Calculated properties

Formula  Space group  Case  Method  Remark  Result
MgHg3ZnTe5  R3m  at 4.5 GPa  r2SCAN  without LO-TO splitting  highest zone-center phonon frequency 301 cm⁻¹
tetragonal Cd2SeTe2Zn  I-4m2, tetragonal  -  r2SCAN+D3(BJ)-ATM  -  volume 30.4 Å³ per atom
orthorhombic P4SbY5  Immm, orthorhombic  -  SevenNet-l3i5 (machine-learned potential)  -  formation energy -1.51 eV per atom
cubic IrPdCuAl intermetallic  F-43m, cubic  +0.5% uniaxial strain along [110]  HSE06  -  theoretical band gap 0.00 eV
Na3Ca3AsSb2  P-62m  -  PBEsol  -  highest zone-centre vibration of the computed cell 230.1 cm⁻¹
cubic ZrAu2Al intermetallic  Fm-3m, cubic  -  PBEsol+SOC  -  density of states within about 0.2 eV of the Fermi level 0.344 states/eV per atom; mean Fermi velocity 6.880 10⁵ m/s
Lu2RuP  Amm2  -  HSEsol  -  density of states within about 0.2 eV of the Fermi level 0.406 states/eV per atom; mean Fermi velocity 4.363 10⁵ m/s
hexagonal NaLuO2 (sodium lutetium oxide)  P63/mmc, hexagonal  -2% uniaxial strain along [1-100]  r2SCAN  without LO-TO splitting  highest zone-center phonon frequency 527 cm⁻¹
triclinic GaS3ScTeZn  P1, triclinic  -  PBEsol  -  shear modulus (Hill average) 9.96 GPa; Young's modulus (Hill average) 26.35 GPa; highest zone-centre vibration of the computed cell 361.5 cm⁻¹; Poisson's ratio (Hill average) 0.323; longitudinal speed of sound in a polycrystal 3.103 km/s; transverse speed of sound in a polycrystal 1.589 km/s
rhombohedral S2Se3Te2Zn7  R3m, rhombohedral  -  PET-OMAD-S (machine-learned potential)  -  elastic constant C44 23.37 GPa; Poisson's ratio (Hill average) 0.304; longitudinal speed of sound in a polycrystal 4.292 km/s; transverse speed of sound in a polycrystal 2.277 km/s; elastic Debye temperature 266.5 K
tetragonal MgCdZn2S4 (magnesium cadmium zinc sulfide)  P-42m, tetragonal  +2% biaxial strain in the (001) plane, other dimensions held  LDA  -  energy relative to the unstrained cell 8.219 meV/atom; mean in-plane stress, positive in tension 3.068 GPa
tetragonal MgZnTe2 (magnesium zinc telluride)  I-42d, tetragonal  +1% biaxial strain in the (110) plane  HSEsol+SOC  -  theoretical smallest direct gap 2.332 eV; energy relative to the unstrained cell 1.430 meV/atom; mean in-plane stress, positive in tension 0.749 GPa
trigonal Al3Br2Hg3IS3  P31m, trigonal  -  SOGGA  -  hole mass (harmonic mean over directions) 0.158 m_e; shear modulus (Hill average) 7.33 GPa; Young's modulus (Hill average) 19.17 GPa; highest zone-centre vibration of the computed cell 489.3 cm⁻¹; Poisson's ratio (Hill average) 0.308
TiRu3  Pm-3m  -  PBEsol  -  volume 13.8 Å³ per atom
Al2SSe2  Imm2  -  HSE06  -  volume 24.5 Å³ per atom
orthorhombic Ag4Zn2InGa intermetallic  Cmmm, orthorhombic  -0.75% uniaxial strain along [001]  PET-MAD-S 1.6 (machine-learned potential)  without LO-TO splitting  highest zone-center phonon frequency 167 cm⁻¹
CsNO2  Imm2  -  SevenNet-0 (machine-learned potential)  -  lowest optical phonon at the zone centre (negative if imaginary) 79.36 cm⁻¹
cubic MgZnIn intermetallic  F-43m, cubic  -  r2SCAN  -  formation energy -0.10 eV per atom
monoclinic Al2In3SbSe6  C2/m, monoclinic  -  SCAN+rVV10  doubtful: it includes the strain energy of another functional's geometry  formation energy -0.53 eV per atom
GaAlP2  Pmm2  -  PBEsol  -  formation energy -0.49 eV per atom
trigonal Rb2TeO3 (rubidium tellurite)  P321, trigonal  +1.5% biaxial strain in the (0001) plane  PBEsol  -  theoretical band gap 3.46 eV
monoclinic InGaAl2N4 (indium gallium aluminum nitride)  C2/m, monoclinic  at 8 GPa  r2SCAN  -  volume 9.4 Å³ per atom
AlZr  P-3m1  -  TM  -  density of states within about 0.2 eV of the Fermi level 0.691 states/eV per atom; mean Fermi velocity 4.334 10⁵ m/s
hexagonal AlAsCaO  P63mc, hexagonal  -  PBEsol  -  bulk modulus 72 GPa